Calculated properties

Q: What does r²SCAN+U give for Cs8Fe2O7 (space group P21/c)?
A: The B/G is 2.56, the longitudinal sound velocity vL is 3.08 km s⁻¹, the shear wave velocity is 1.56 km s⁻¹, the vm is 1.75 km s⁻¹, the TD is 179 K and the theoretical minimum κL is 0.41 W m-1 K-1.

Task: estimate the DFT-r2SCAN result for VMnGa2 (space group P4/mmm).
Answer: absorption cross section per particle volume (C_abs/V) for a small sphere immersed in water, 400 to 700 nm 13 μm²/μm³ and absorption cross section per particle volume (C_abs/V) for a small sphere immersed in water, 700 to 1350 nm 7.0 μm²/μm³